Simulation summary

compound, space group, system, theory, remark, result
uncovered (110) face of molybdenum, -, "band of the in-plane vibration of H bonded to three Mo (mixed with the up-and-down vibration of H bonded to three Mo; the lower in wavenumber of 2 such; one mode per cell) at the reacting site before the step NMe2* + H* → HNMe2 (earlier: HNMe2 dissociates at a bond to H), cell area 1.1 nm²", r2SCAN+rVV10, not checked against measurements, "integrated IR absorption intensity per cell, polarised along the surface normal 0.1 km/mol"
amorphous In-Ga-Zn-O (In:Ga:Zn = 5:1:6), -, "In atom (with a share of the trapped electrons; neighbours O at 2.12, 2.15 and 2.20 Å; nearest metal Zn at 2.60 Å; 1.27 Å from the defect) at an O vacancy (charge 0; the missing O was bonded to 1 In and 2 Zn; nearest metals In at 1.3 Å, Zn at 1.7 Å, Zn at 2.7 Å, Zn at 2.8 Å and Zn at 3.2 Å)", HSE06 ΔSCF on r2SCAN geometries, not checked against measurements; a learned potential made the glass; includes a lasting rearrangement of the glass, indium 3d core-level binding energy minus its mean value in the film without defects -0.11 eV
(2×1)-reconstructed Ge(100) carrying one F on every dimer atom, -, "etch step (*Ge)2GeF2 + Br(g) → (*Ge)GeBrF2 + *Ge• (Br• breaking the Ge-Ge back bond; once the site has reacted with 1 F2), 1.28 nm² surface cell", rev-vdW-DF2//r2SCAN+rVV10, not checked against measurements; without the halogen atom's spin-orbit coupling, "lowest reaction energy found among the sites, separated reactants to product -1.60 eV"
"aqueous oxidation of the SiF-Si back bond at a corner site of an H-capped Si10 cluster modelling silicon (111), by HO2⁻", -, "stepwise oxidative pathway, 1 M etchant, 3 added explicit waters", r2SCAN-D4/SMD//B3LYP-D4, "this method missed its lab check; no saddle was found, so a constrained structure stands in for it", "ΔG‡(TS1) vs. separated reactants (Si–O formation, 25 °C) 33.6 kJ/mol"
"CH3N* → CH3* + N* on η2-CuAl(001) (Al/Cu-terminated, axis convention b < c < a)", -, -, harmonic transition-state theory on r2SCAN+rVV10//rev-vdW-DF2, the same calculation in rev-vdW-DF2 missed its lab check on barriers, "log10(k_f/s⁻¹) at 200 °C -4.7; log10(k_f/s⁻¹) at 300 °C -1.4; log10(k_f/s⁻¹) at 400 °C 1.0; 300 °C reverse rate constant per site at unit coverages, log10(k/s⁻¹) -6.1"
amorphous silicon oxycarbide with 9% C and no H (modelled as Si42C10O64), -, "reaction Si-O + HBr → Si-Br + H-O of one molecule with one Si-O bond, at one 1.63 Å bond picked as typical, with the attacked Si bonded to 4 O, and the leaving O to 2 Si at an angle of 134° to the bond", rev-vdW-DF2 on r2SCAN+rVV10 geometries, not checked against measurements; the glass is a bond-switching model, ΔE(free molecule + empty glass → pre-reaction complex) -0.37 eV
gas-phase reaction VOCl3 + HN(CH3)2 → VO(N(CH3)2)Cl2 + HCl, -, -, transition-state theory with Eckart tunneling on PW6B95-D3(BJ)//ωB97X-D3(BJ), the same calculation in ωB97M-V missed its lab check on rates, "log10 rate constant (cm3 molecule-1 s-1, 100 °C, high-P limit) -20.0; log10 rate constant (cm3 molecule-1 s-1, 200 °C, high-P limit) -18.8; log10 rate constant (cm3 molecule-1 s-1, 300 °C, high-P limit) -18.0; log10 rate constant (cm3 molecule-1 s-1, 400 °C, high-P limit) -17.4"
5.9 HBr nm⁻² on initially bare Si(111) with the (2×2) adatom–rest-atom reconstruction, -, 1.53 nm² surface cell, r2SCAN+rVV10, "a rebuilt layer, which a real surface needn't reach", "mean net atomic charge (Bader) of added Br with 1 Si neighbors -0.69 e; d(Br-Si), mean for added Br bonded to 1 Si 2.235 Å"
gas-phase proton-transfer reaction Rh(CH2CHCH2)(CO)2 + PH3 → Rh(PH2)(CO)2 + CH3CHCH2, -, -, transition-state theory with Eckart tunneling on ωB97M-V//ωB97X-D3(BJ), this method missed its lab check on rates, "log10 rate constant (cm3 molecule-1 s-1, 100 °C, high-P limit) -25.7; log10 rate constant (cm3 molecule-1 s-1, 200 °C, high-P limit) -23.2; log10 rate constant (cm3 molecule-1 s-1, 300 °C, high-P limit) -21.5; log10 rate constant (cm3 molecule-1 s-1, 400 °C, high-P limit) -20.3"
"Te-substituted GaP (F-43m, 3.12% Te occupancy on the P site, 7.7×10²⁰ cm⁻³)", -, "periodically repeated neutral dopants, lattice constants fixed at the undoped r2SCAN values, no SOC", TASK on r2SCAN geometries, the same calculation in HSE06 missed its lab check, calculated change in E_g with doping (host-like valence edge to host-like conduction edge) -0.060 eV
amorphous GaZnO_x (Ga/Zn = 1/5), -, "Zn atom (bonded to 3 O; to 4 O without the defect; 1.90 Å from the defect) at an O vacancy (charge 0; the missing O was bonded to 4 Zn; nearest metals Zn at 1.5 Å, Zn at 1.8 Å, Zn at 1.9 Å, Zn at 2.5 Å and Zn at 3.3 Å)", LAK on r2SCAN geometries, such values missed their lab check; a learned potential made the glass, ⁶⁷Zn quadrupolar coupling constant C_Q -13.6 MHz
"initially bare anatase TiO2(001), after adsorbing 10.9 HF per nm²", -, 1.28 nm² cell, r2SCAN+rVV10, "a rebuilt layer, which a real surface needn't reach; the starting surface has a lower form", "mean net atomic charge (Bader) of added H with 1 O neighbors 0.64 e; d(H-O), mean for added H bonded to 1 O 0.993 Å"
4H-SiC, P63mc, "C on Si's site next to Ga on Si's site, 4H polytype, charge 0, spin 1/2, on the hexagonal site of Si and the quasi-cubic site of Si, about Cs symmetry, nucleus: Ga with 4 C at 1.97 to 2.20 Å, part of the defect, 2.2 Å from the atom with the most spin", DD-PBE0 on HSE06 geometries, the isotropic part lacks core polarization, Fermi contact term for ⁶⁹Ga -145 MHz; anisotropic part (A∥ − a_iso)/2 of the ⁶⁹Ga hyperfine interaction 31.6 MHz
aqueous [Ga(C2O4)2(H2O)2]⁻ + C2O4²⁻ ⇌ [Ga(C2O4)3]³⁻ + 2 H2O, -, "ligand, in any protonation state: oxalate", r2SCAN-D4/SMD//B3LYP-D4 with 12 explicit outer waters, the same calculation in ωB97M-V/SMD missed its lab check; the method's mean absolute error on like measurements is 2.9 log units, log10 K_assoc at T = 25 °C 2.3
an O vacancy in amorphous In-Ga oxide (In:Ga = 1:5), -, 180-atom sample no. 7, HISS + transition-state theory with r2SCAN prefactors, a learned potential made the glass; not checked against measurements, "log D_0 (base 10, D_0 in cm²/s) from the Arrhenius relation D = D_0 exp(-E_a/kT), q = +2, 100 to 400 °C -2.4"
amorphous InZnO_x (In/Zn = 2/1), -, "O atom (bonded to 4 In; 3.15 Å from the defect) at an O vacancy holding one H (charge -1; as H on metal; the missing O was bonded to 3 In; nearest metals In at 1.8 Å, In at 2.1 Å, In at 2.7 Å, In at 3.5 Å and In at 3.6 Å)", r2SCAN, "such values missed their lab check; a learned potential made the glass; it may ionize in a larger cell; metals trap two of the electrons, and in HSE06 such forms are almost never as stable as charge +1", ¹⁷O NMR quadrupolar coupling parameter C_Q 3.40 MHz; quadrupolar asymmetry parameter η_Q 0.72
a-Al2O3 on a-InGa3Zn2O8, -, "O vacancy with added N (charge +5; 5.0 Å into the amorphous Al2O3 from the interface; nearest its centre are N at 0.0 Å, O at 1.2 Å and O at 1.3 Å) in a stack", PBEsol on HSE06 geometries, atoms' shifts narrowly missed their lab check; one small model of the interface; includes a wider rearrangement of the stack; atoms move off their sites, "initial-state Al 2p binding energy shift due to the defect, for a single atom 3.4 Å from the defect centre 1.24 eV; defect-induced O 1s BE shift without final-state effects (one atom 3.6 Å from the defect center, lower signed value of the 2 site types there) 1.16 eV; change in O 1s binding energy on introducing the defect (initial-state model, single atom, higher in value of 2 kinds of site 3.6 Å from the defect centre) 2.04 eV; initial-state Al 2p binding energy shift due to the defect, for a single atom 3.6 Å from the defect centre 1.52 eV"
amorphous Ga-Zn oxide (Ga:Zn = 2:1), -, "O atom (bonded to 2 Ga and 1 Zn; 2.64 Å from the defect) at an O vacancy holding one H (charge +1; as H on metal; the missing O was bonded to 3 Ga; nearest metals Ga at 1.6 Å, Ga at 2.7 Å, Ga at 3.2 Å, Ga at 3.4 Å and Zn at 3.4 Å)", LAK on r2SCAN geometries, such values missed their lab check; a learned potential made the glass, ¹⁷O NMR quadrupolar coupling parameter C_Q 4.19 MHz
α-cristobalite SiO2(101) with 4.9 single silanols per nm², -, "reaction O-ZnMe* + H → O-Zn(CH2)* + H2 (hydrogen abstraction by a radical; following O-H* + ZnMe2 → O-ZnMe* + CH4; the grafted Zn is bonded to one O of the surface), 1.63 nm² cell", HSE06-D3(BJ)//r2SCAN+rVV10, not checked against measurements, "ΔE_ads before reaction (negative if bound) -0.03 eV; reaction energy ΔE, separated reactants → separated products 0.05 eV; reaction energy ΔE, separated reactants → adsorbed products (before desorption) -0.06 eV; energy needed to release the adsorbed product into the gas phase 0.11 eV"
hydroxylated bixbyite In2O3(111) substrate with 3.4 × 10¹⁴ bridging OH groups/cm², -, "surface O atom (bonded to 2 In, and to Si of the adsorbate; level with the adsorbate-free surface's top heavy atom) beside the adsorbed product of the step O-H* + SiH(NMe2)3 → O-SiH(NMe2)2* + HNMe2, at a coverage of 0.56/nm²", r2SCAN ΔSCF on r2SCAN+rVV10 geometries, "its lab check passed, but had no case like this; the product may have lower forms", "O 1s binding energy (referenced to the vacuum level of the adsorbate-free surface, calibrated to one measured line) 534.92 eV; O 1s chemical shift referenced to the substrate's own O 1s line 1.05 eV; O 1s BE shift from the substrate line (initial-state part only) 0.26 eV; core-hole screening contribution to the O 1s BE shift relative to the substrate signal 0.79 eV"
SiH4 adsorbed on Si-terminated CoSi2(111) precovered with 2.7 Me-amd per nm², -, "1.49 nm² cell, Me-amd: N,N'-dimethylacetamidinate", rev-vdW-DF2, the layer rearranges into a lower form than its reference; the layer has a lower arrangement that the search missed, "r_max(Si–H), adsorbate-internal bonds 1.50 Å"
"loss of one H atom from adsorbed CH2CCHCC to the surface, forming CHCCHCC* and H*, on Al-terminated NiAl(100)", -, -, RPBE//rev-vdW-DF2, -, barrier height from the adsorbed reactant to the transition state 0.80 eV
pristine monoclinic WO3(001) slab after adding 5.5 HF per nm² as adsorbate, -, "removal of one surface atom as H2O(g), 1.08 nm² surface cell", r2SCAN+rVV10, not checked against measurements; an upper bound, "ΔE_rem (minimum over sites found, any ligands supplied by the surface) 1.16 eV"
amorphous InZnO_x (In/Zn = 1/5), -, "O atom (bonded to 1 In and 3 Zn; 3.12 Å from the defect) at an O vacancy holding one H (charge +1; as H on metal; the missing O was bonded to 2 In and 2 Zn; nearest metals Zn at 2.0 Å, Zn at 2.0 Å, In at 2.2 Å, In at 2.9 Å and Zn at 3.2 Å)", r2SCAN, "not checked against measurements; a learned potential made the glass; without the cell's charged background, about 0.2 eV higher per unit of positive charge; with the core hole its sign may differ", "initial-state O 1s core-level shift (CLS) from the mean O binding energy in the defect-free film 0.54 eV; O 1s binding energy shift without final-state effects, relative to the same atom in the absence of the defect 0.22 eV"